Simulation summary

LDA on r2SCAN+rVV10 geometries gives ferroelectric orthorhombic (Pca2_1) Hf0.5Zr0.5O2(111) sandwiched between short-circuited Rh(111) electrodes (6 cation planes thick, ordered alloy, fcc Rh strained to fit the film, abrupt single-domain model, polarization counted from cubic fluorite, with 1 O removed for each outermost cation at its top interface, polarized away from the top interface) (remark: the same calculation in HSE06 missed its lab check) a conduction-band offset from the electrode Fermi level (P away from the interface) of 1.37 eV, a Schottky barrier for electrons ΦBn (P toward the contact) of 1.77 eV, a hole Schottky barrier height with polarization pointing away from the interface of 2.59 eV and a hole injection barrier at the electrode to which the polarization points of 2.19 eV.
LDA on r2SCAN+rVV10 geometries predicts that a shorted FeCAP made of (001)-oriented Pca21 ZrO2 and Cr(110) electrodes (8 cation planes thick, bcc Cr strained to fit the film, abrupt single-domain model, polarization counted from cubic fluorite) (remark: the same calculation in HSE06 missed its lab check) has a conduction-band offset from the electrode Fermi level (P away from the interface) of 1.09 eV, a Schottky barrier for electrons ΦBn (P toward the contact) of 0.94 eV, a hole Schottky barrier height with polarization pointing away from the interface of 2.74 eV and a hole injection barrier at the electrode to which the polarization points of 2.89 eV.
RPBE on r2SCAN+rVV10 geometries predicts that a short-circuited capacitor of tetragonal P4mm PbTiO3(001) with O-terminated IrO2(110) electrodes (11 cation planes thick, ending in PbO, rutile IrO2 strained to fit the film, single domain) (remark: the same calculation in HSE06 missed its lab check; an electrode reconstructed; an interface reacted) has a conduction-band offset from the electrode Fermi level (P away from the interface) of 1.14 eV, a Schottky barrier for electrons ΦBn (P toward the contact) of 0.77 eV, a hole Schottky barrier height with polarization pointing away from the interface of 0.62 eV and a hole injection barrier at the electrode to which the polarization points of 0.99 eV.
r2SCAN+rVV10 gives a metal-ferroelectric-metal stack of (001)-oriented P4mm PbZr0.5Ti0.5O3 and Rh(001) electrodes at zero bias (16 cation planes thick, ending in (Zr,Ti)O2 below and PbO above, ordered alloy, fcc Rh strained to fit the film, single domain, polarized toward the top interface) (remark: the same calculation in HSE06 missed its lab check; the electrode is strained by up to 6.0%) a conduction-band offset from the electrode Fermi level (P away from the interface) of 1.52 eV, a Schottky barrier for electrons ΦBn (P toward the contact) of 1.26 eV, a hole Schottky barrier height with polarization pointing away from the interface of 1.29 eV and a hole injection barrier at the electrode to which the polarization points of 1.55 eV.
r2SCAN+rVV10 gives a shorted FeCAP made of (111)-oriented Pca21 Hf0.5Zr0.5O2 and Ru(0001) electrodes (6 cation planes thick, ordered alloy, hcp Ru strained to fit the film, abrupt single-domain model, polarization counted from cubic fluorite, with Mo in place of all the outermost cations and 1 O added for each outermost cation at its top interface, polarized toward the top interface) (remark: the same calculation in HSE06 missed its lab check; rough, as the potential in the film isn't linear; the film became distorted at an interface) a conduction-band offset from the electrode Fermi level (P away from the interface) of 2.00 eV, a Schottky barrier for electrons ΦBn (P toward the contact) of 2.34 eV, a hole Schottky barrier height with polarization pointing away from the interface of 2.67 eV and a hole injection barrier at the electrode to which the polarization points of 2.34 eV.
RPBE on r2SCAN+rVV10 geometries gives a shorted capacitor of tetragonal (P4mm) BaTiO3 (001) on SrO-ended SrRuO3(001) and under Au(001) (17 cation planes thick, ending in TiO2, cubic perovskite SrRuO3 and fcc Au strained to fit the film, abrupt single-domain model, polarized away from the top interface) (remark: the same calculation in HSE06 missed its lab check; sensitive to the k-mesh; a band edge is near the Fermi level in r2SCAN+rVV10, so carriers may spill into the film) a conduction-band offset from the electrode Fermi level (P away from the interface) of 0.11 eV, a Schottky barrier for electrons ΦBn (P toward the contact) of 0.04 eV, a hole Schottky barrier height with polarization pointing away from the interface of 1.80 eV and a hole injection barrier at the electrode to which the polarization points of 1.87 eV.
RPBE on r2SCAN+rVV10 geometries gives a wurtzite-type ZnO(0001) capacitor with C-terminated TiC(111) electrodes at zero bias (8 cation planes thick, rock-salt TiC strained to fit the film, abrupt single-domain model) (remark: the same calculation in HSE06 missed its lab check; the electrode is strained by up to 5.7%; an electrode reconstructed; sensitive to the k-mesh; a band edge is near the Fermi level in r2SCAN+rVV10, so carriers may spill into the film) a conduction-band offset from the electrode Fermi level (P away from the interface) of -1.24 eV, a Schottky barrier for electrons ΦBn (P toward the contact) of -0.42 eV, a hole Schottky barrier height with polarization pointing away from the interface of 2.15 eV and a hole injection barrier at the electrode to which the polarization points of 1.34 eV.
PBEsol on r2SCAN+rVV10 geometries gives a shorted FeCAP made of (001)-oriented Pca21 ZrO2 and Mo(110) electrodes (8 cation planes thick, bcc Mo strained to fit the film, abrupt single-domain model, polarization counted from cubic fluorite, with 1/2 O added and 1/2 H added for each outermost cation at its top interface, polarized toward the top interface) (remark: the same calculation in HSE06 missed its lab check) a conduction-band offset from the electrode Fermi level (P away from the interface) of 1.18 eV, a Schottky barrier for electrons ΦBn (P toward the contact) of 1.12 eV, a hole Schottky barrier height with polarization pointing away from the interface of 2.66 eV and a hole injection barrier at the electrode to which the polarization points of 2.72 eV.
LDA on r2SCAN+rVV10 geometries gives a shorted capacitor of polar (Pca21) ZrO2 (001) between W(110) electrodes (8 cation planes thick, bcc W strained to fit the film, abrupt single-domain model, polarization counted from cubic fluorite, with 1/2 O removed and 1/2 N added for each outermost cation at its top interface, polarized toward the top interface) (remark: the same calculation in HSE06 missed its lab check) a conduction-band offset from the electrode Fermi level (P away from the interface) of 1.24 eV, a Schottky barrier for electrons ΦBn (P toward the contact) of 1.07 eV, a hole Schottky barrier height with polarization pointing away from the interface of 2.57 eV and a hole injection barrier at the electrode to which the polarization points of 2.75 eV.
r2SCAN+rVV10 predicts that a shorted FeCAP made of (111)-oriented Pca21 ZrO2 and Ru(0001) electrodes (10 cation planes thick, hcp Ru strained to fit the film, abrupt single-domain model, polarization counted from cubic fluorite) (remark: the same calculation in HSE06 missed its lab check) has a conduction-band offset from the electrode Fermi level (P away from the interface) of 1.63 eV, a Schottky barrier for electrons ΦBn (P toward the contact) of 1.89 eV, a hole Schottky barrier height with polarization pointing away from the interface of 2.75 eV and a hole injection barrier at the electrode to which the polarization points of 2.50 eV.
r2SCAN+rVV10 gives monoclinic P21/c ZrO2 (001) sandwiched between O-terminated IrO2(100) electrodes under short-circuit conditions (8 cation planes thick, clamped to the polar phase's lattice, twofold axis a along the polar phase's long axis, rutile IrO2 strained to fit the film, single domain) (remark: the same calculation in HSE06 missed its lab check; an electrode reconstructed) a two-interface average electron barrier Φe of 2.08 eV and a hole Schottky barrier φp (top and bottom interface average) of 2.10 eV.
PBEsol with a finer k-mesh on r2SCAN+rVV10 geometries predicts that a shorted capacitor of tetragonal (P4mm) PbTiO3 (001) between Ru(0001) electrodes (11 cation planes thick, ending in TiO2, hcp Ru strained to fit the film, abrupt single-domain model) (remark: the same calculation in HSE06 missed its lab check; a band edge is near the Fermi level in r2SCAN+rVV10, so carriers may spill into the film; electrons in the film probably pin an interface's barrier) has a conduction-band offset from the electrode Fermi level (P away from the interface) of 0.15 eV, a Schottky barrier for electrons ΦBn (P toward the contact) of 0.03 eV, a hole Schottky barrier height with polarization pointing away from the interface of 1.54 eV and a hole injection barrier at the electrode to which the polarization points of 1.66 eV.
r2SCAN+rVV10 predicts that a shorted capacitor of polar (Pca21) Hf0.5Zr0.5O2 (001) between Ti-ended TiN(111) electrodes (8 cation planes thick, ordered alloy, rock-salt TiN strained to fit the film, abrupt single-domain model, polarization counted from cubic fluorite, with Y in place of all the outermost cations and 1/2 O removed for each outermost cation at its top interface, polarized away from the top interface) (remark: the same calculation in HSE06 missed its lab check; the film became distorted at an interface) has a conduction-band offset from the electrode Fermi level (P away from the interface) of 1.84 eV, a Schottky barrier for electrons ΦBn (P toward the contact) of 0.38 eV, a hole Schottky barrier height with polarization pointing away from the interface of 2.74 eV and a hole injection barrier at the electrode to which the polarization points of 4.20 eV.
r2SCAN+rVV10 predicts that a monoclinic P21/c HfO2 (001) film sandwiched between short-circuited Ir(110) electrodes (8 cation planes thick, clamped to the polar phase's lattice, twofold axis a along the polar phase's long axis, fcc Ir strained to fit the film, abrupt single-domain model) (remark: the same calculation in HSE06 missed its lab check) has a two-interface average electron barrier Φe of 2.15 eV and a hole Schottky barrier φp (top and bottom interface average) of 2.50 eV.
spin-polarized r2SCAN+rVV10 on geometries relaxed without spin gives a shorted capacitor of tetragonal (P4mm) BaTiO3 (001) between Cr(001) electrodes (16 cation planes thick, ending in TiO2 below and BaO above, bcc Cr strained to fit the film, abrupt single-domain model, polarized away from the top interface, reached by spontaneous reversal from the opposite polarity) (remark: the same calculation in HSE06 missed its lab check; carriers spilled into the film in r2SCAN+rVV10, so barriers and fields reflect a pinned band edge, not the interface; electrons in the film probably pin an interface's barrier) a conduction-band offset from the electrode Fermi level (P away from the interface) of -0.48 eV, a Schottky barrier for electrons ΦBn (P toward the contact) of 0.05 eV, a hole Schottky barrier height with polarization pointing away from the interface of 2.72 eV and a hole injection barrier at the electrode to which the polarization points of 2.19 eV.
LDA on r2SCAN+rVV10 geometries gives a wurtzite-type Ga0.67Sc0.33N(0001) capacitor with Zr-terminated ZrN(111) electrodes at zero bias (8 cation planes thick, ordered alloy with zigzag chains of the rarer cation, rock-salt ZrN strained to fit the film, single domain) (remark: the same calculation in HSE06 missed its lab check; an interface reacted; carriers spilled into the film in r2SCAN+rVV10, so barriers and fields reflect a pinned band edge, not the interface) a conduction-band offset from the electrode Fermi level (P away from the interface) of -0.02 eV, a Schottky barrier for electrons ΦBn (P toward the contact) of 1.17 eV, a hole Schottky barrier height with polarization pointing away from the interface of 3.09 eV and a hole injection barrier at the electrode to which the polarization points of 1.89 eV.
TASK on r2SCAN+rVV10 geometries predicts that a shorted MIM capacitor with a wurtzite AlN(0001) dielectric and Pt(111) electrodes (8 cation planes thick, fcc Pt strained to fit the film, abrupt single-domain model, with 2/3 N added for each outermost cation at its top interface, polarized toward the top interface) (remark: the same calculation in HSE06 missed its lab check; an electrode reconstructed) has a conduction-band offset from the electrode Fermi level (P away from the interface) of 4.41 eV, a Schottky barrier for electrons ΦBn (P toward the contact) of 4.15 eV, a hole Schottky barrier height with polarization pointing away from the interface of 1.59 eV and a hole injection barrier at the electrode to which the polarization points of 1.85 eV.
PBEsol on r2SCAN+rVV10 geometries predicts that a wurtzite-type Al0.67Sc0.33N(0001) capacitor with Ti-terminated TiN(111) electrodes at zero bias (8 cation planes thick, ordered alloy with zigzag chains of the rarer cation, rock-salt TiN strained to fit the film, single domain, with Si in place of all the outermost cations at its top interface, polarized toward the top interface) (remark: the same calculation in HSE06 missed its lab check; the electrode is strained by up to 5.6%) has a conduction-band offset from the electrode Fermi level (P away from the interface) of 0.49 eV, a Schottky barrier for electrons ΦBn (P toward the contact) of 1.59 eV, a hole Schottky barrier height with polarization pointing away from the interface of 2.34 eV and a hole injection barrier at the electrode to which the polarization points of 1.24 eV.
PBEsol with a finer k-mesh on r2SCAN+rVV10 geometries predicts that a shorted FeCAP made of (001)-oriented Pca21 Hf0.5Zr0.5O2 and W(110) electrodes (8 cation planes thick, ordered alloy, bcc W strained to fit the film, abrupt single-domain model, polarization counted from cubic fluorite, with Sr in place of all the outermost cations and 1 O removed for each outermost cation at its top interface, polarized toward the top interface) (remark: the same calculation in HSE06 missed its lab check; the film became distorted at an interface) has a conduction-band offset from the electrode Fermi level (P away from the interface) of 1.62 eV, a Schottky barrier for electrons ΦBn (P toward the contact) of 2.28 eV, a hole Schottky barrier height with polarization pointing away from the interface of 2.46 eV and a hole injection barrier at the electrode to which the polarization points of 1.80 eV.
PBEsol with a finer k-mesh on r2SCAN+rVV10 geometries predicts that a short-circuited Ru(0001)/wurtzite Al0.67Sc0.33N(0001)/Ru(0001) capacitor (8 cation planes thick, ordered alloy with zigzag chains of the rarer cation, hcp Ru strained to fit the film, abrupt single-domain model, with 2/3 N added for each outermost cation at its top interface, polarized away from the top interface) (remark: the same calculation in HSE06 missed its lab check) has a conduction-band offset from the electrode Fermi level (P away from the interface) of 2.02 eV, a Schottky barrier for electrons ΦBn (P toward the contact) of 1.31 eV, a hole Schottky barrier height with polarization pointing away from the interface of 0.62 eV and a hole injection barrier at the electrode to which the polarization points of 1.33 eV.
spin-polarized r2SCAN+rVV10 on geometries relaxed without spin gives the TiN/o-ZrO2/TiN stack in short circuit ((001)-oriented Pca2_1 film, Ti-terminated (111) electrodes) (8 cation planes thick, rock-salt TiN strained to fit the film, abrupt single-domain model, polarization counted from cubic fluorite, with 1/2 F added for each outermost cation at its top interface, polarized toward the top interface) (remark: the same calculation in HSE06 missed its lab check) a conduction-band offset from the electrode Fermi level (P away from the interface) of 0.85 eV, a Schottky barrier for electrons ΦBn (P toward the contact) of 0.84 eV, a hole Schottky barrier height with polarization pointing away from the interface of 3.58 eV and a hole injection barrier at the electrode to which the polarization points of 3.60 eV.
TASK on r2SCAN+rVV10 geometries predicts that the TiN/o-HfO2/TiN stack in short circuit ((001)-oriented Pca2_1 film, Ti-terminated (111) electrodes) (8 cation planes thick, rock-salt TiN strained to fit the film, abrupt single-domain model, polarization counted from cubic fluorite, with 1/2 F added for each outermost cation at its top interface, polarized away from the top interface) (remark: the same calculation in HSE06 missed its lab check) has a conduction-band offset from the electrode Fermi level (P away from the interface) of 1.71 eV, a Schottky barrier for electrons ΦBn (P toward the contact) of 1.63 eV, a hole Schottky barrier height with polarization pointing away from the interface of 4.13 eV and a hole injection barrier at the electrode to which the polarization points of 4.21 eV.
TASK on r2SCAN+rVV10 geometries gives the TaN/o-Hf0.5Zr0.5O2/TaN stack in short circuit ((001)-oriented Pca2_1 film, Ta-terminated (111) electrodes) (8 cation planes thick, ordered alloy, rock-salt TaN strained to fit the film, abrupt single-domain model, polarization counted from cubic fluorite, with 1/2 F added for each outermost cation at its top interface, polarized away from the top interface) (remark: the same calculation in HSE06 missed its lab check; an electrode reconstructed) a conduction-band offset from the electrode Fermi level (P away from the interface) of 1.65 eV, a Schottky barrier for electrons ΦBn (P toward the contact) of 2.14 eV, a hole Schottky barrier height with polarization pointing away from the interface of 3.71 eV and a hole injection barrier at the electrode to which the polarization points of 3.21 eV.
PBEsol on r2SCAN+rVV10 geometries predicts that the TiC/o-Hf0.5Zr0.5O2/TiC stack in short circuit ((001)-oriented Pca2_1 film, Ti-terminated (111) electrodes) (8 cation planes thick, ordered alloy, rock-salt TiC strained to fit the film, abrupt single-domain model, polarization counted from cubic fluorite) (remark: the same calculation in HSE06 missed its lab check; the film became distorted at an interface) has a conduction-band offset from the electrode Fermi level (P away from the interface) of 0.71 eV and a Schottky barrier for electrons ΦBn (P toward the contact) of 0.29 eV.